DFT results

## rhombohedral CsICl2(10-11) covered by β-WP2(010)
r2SCAN+rVV10 results
remark: this method failed a lab check: work of separation
work of separation: 0.96 J/m²

## a-Ti0.6Si0.4O2/MoSe2 monolayer insulator-semiconductor interface
DFT-r2SCAN results
remark: a learned potential made the glass; this method failed its lab check
insulator density: 2.701 g/cm³
insulator's optical permittivity: 3.243

## I4/mmm TaNi2(112) on Fm-3m BaS(100)
r2SCAN+rVV10 results
shortest distance across: 2.44 Å
interface dipole: 1.25 eV

## In2Se3-tet on ZnPS3
HSE06 with r2SCAN's spin-orbit shift results
computed lower sheet's gap: 3.430 eV
computed upper sheet's gap: 1.504 eV

## F-43m InP(110) on Imma Zn2SnO4(010) [spinel (110)]
r2SCAN+rVV10 with HSE06 band edges results
valence offset (film less substrate): 1.58 eV
conduction offset (film less substrate): 0.14 eV

## a-Zn0.9Ta0.1O0.7N0.3/GaN insulator-semiconductor interface
r2SCAN with hybrid band edges results
remark: a learned potential made the glass
hole barrier: 0.027 eV

## crystalline IrRu/a-Al2O3 interface, interfacial oxygen 4.5 nm⁻²
DFT-r2SCAN results
remark: a learned potential made the glass
work function of the parted electrode: 5.997 eV
unrelaxed work of separation: 1.719 J/m²

## rock salt-type TaC(110) with an In(101) overlayer
r2SCAN+rVV10 results
work of separation: 2.50 J/m²
work of adhesion (at most twice the metal's surface energy): 1.03 J/m²
contact angle: 0 degrees
spacing: 2.25 Å

## trigonal CaMg2Bi2(0001) covered by trigonal CaMg2N2(0001)
r2SCAN+rVV10 results
work of separation: 0.96 J/m²
shortest distance across: 2.12 Å
interface dipole: -0.98 eV

## I4/mcm Hf2Ge(112) on I4/mcm Mo5Si3(101)
r2SCAN+rVV10 results
work of separation: 4.25 J/m²
shortest distance across: 2.51 Å
contact potential: -1.24 eV

## orthorhombic YCuS2(100)/hexagonal BaAgSb(10-12) interface
r2SCAN+rVV10 with HSE06 band edges results
valence offset (film less substrate): -2.16 eV
conduction offset (film less substrate): 0.14 eV

## α-B6O(01-12)/orthorhombic InGaN2(010) [wurtzite (10-10)] interface
r2SCAN+rVV10 with HSE06 band edges results
valence offset (film less substrate): 0.13 eV
conduction offset (film less substrate): 1.34 eV

## Al_Ga or Al_In substitutional defect at the TiN(001)/In0.5Ga0.5As(001) interface, areal density 0.72 × 10¹⁴ cm⁻²
DFT-r2SCAN results
remark: the Fermi level reaches a band edge; an idealized interface; this method failed its lab check on Si and Ge
shift of the electron barrier (doped less clean): 0.01 eV

## Hf5Si3 contact on Si(110), with S segregated at the interface
r2SCAN with HSE06 band edges results
remark: this method failed its lab check
electron barrier: 0.74 eV
hole barrier: 0.38 eV

## orthorhombic Sr3GeO(010) covered by cubic FeNi3(100)
r2SCAN+rVV10 results
shortest distance across: 1.89 Å
interface dipole: 2.23 eV

## wurtz-stannite Cu2HgSiSe4(110) covered by WC-type MoP(10-11)
r2SCAN+rVV10 results
remark: this method failed a lab check: work of separation
work of separation: 1.49 J/m²

## bilayer GeAsSe
r2SCAN+rVV10 results
remark: this method failed a lab check: normal stiffness
normal stiffness: 44.5 GPa/nm

## a-Si0.8Al0.2N1.27/4H-SiC insulator-semiconductor interface
r2SCAN with hybrid band edges results
remark: a learned potential made the glass; this method failed a lab check: barrier for electrons
electron barrier: 1.177 eV

## a-Hf0.9Ca0.1O1.9/4H-SiC insulator-semiconductor interface
DFT-r2SCAN results
remark: a learned potential made the glass
insulator density: 8.513 g/cm³
insulator's optical permittivity: 4.005

## cubic SiC2N4(100)/monoclinic Ag2SiS3(001) interface
r2SCAN+rVV10 with HSE06 band edges results
valence offset (film less substrate): -1.35 eV
conduction offset (film less substrate): 1.70 eV

## a-Hf0.9Al0.1O1.95/4H-SiC insulator-semiconductor interface
dielectric-dependent PBE0 results
remark: a learned potential made the glass
computed insulator gap: 6.068 eV

## crystalline Cu/a-Al2O3 interface, interfacial oxygen 2 nm⁻²
DFT-r2SCAN results
remark: a learned potential made the glass
work function of the parted electrode: 5.524 eV
unrelaxed work of separation: 1.943 J/m²

## Au contact on ZnTe(110)
r2SCAN with HSE06 band edges results
remark: this method failed a lab check: a barrier's change between two contacts on one III–V crystal; this method failed a lab check: a barrier's change between two nitrides or other such compounds on Si or Ge
electron barrier: 1.20 eV
hole barrier: 0.76 eV
experimental value: Au on ZnTe: Schottky barrier for holes 0.65 eV (p-type)

## anti-anatase-type Mo2N(101) with a CuAu(101) overlayer
r2SCAN+rVV10 results
work of separation: 2.23 J/m²
work of adhesion (at most twice the metal's surface energy): 2.23 J/m²
contact angle: 54 degrees
spacing: 2.05 Å

## P63/mmc Ti2AlN(0001) on P4/mmm SrNb4O6(001)
r2SCAN+rVV10 results
work of separation: 2.31 J/m²
shortest distance across: 2.08 Å
contact potential: 1.93 eV

## P31c Si3N4(10-10) on Fm-3m NiSi2(110), which rearranged
r2SCAN+rVV10 results
remark: this method missed its lab check
static permittivity of the film's bulk crystal along the normal: 7.84
electronic permittivity of the film's bulk crystal along the normal: 4.07

## ilmenite-type MgTiO3(10−14) with a W(110) overlayer
r2SCAN+rVV10 with HSE06 band edges results
electron barrier: 0.99 eV

## Fm-3m NiSi2(110) on Pnna BiTaO4(010)
r2SCAN+rVV10 results
remark: this method failed a lab check: work of separation
work of separation: 0.29 J/m²

## tetragonal Ta2Si(101)/monoclinic InTaO4(010)
r2SCAN+rVV10 with HSE06 band edges results
remark: this method failed a lab check: a barrier's change between two metals on one substrate
electron barrier: 1.09 eV
hole barrier: 4.27 eV

## Si3N4(0001) (β-silicon nitride type) with a Pd(111) overlayer
r2SCAN+rVV10 results
spacing: 1.62 Å

## the interface of TiSi(101) on Si(001)
DFT-r2SCAN results
remark: an idealized interface; this method failed its lab check
electron barrier: 0.44 eV
hole barrier: 0.34 eV

## P63/mcm Ti5Si3(0001) on P63/mmc CrSb(0001)
r2SCAN+rVV10 results
work of separation: 3.68 J/m²
shortest distance across: 2.45 Å
contact potential: -0.69 eV